{"formula": "rhombohedral Ca3RuO6", "sg": "R-3", "xc": "DFT-r2SCAN", "shear modulus [GPa]": 45, "Young's modulus [GPa]": 118}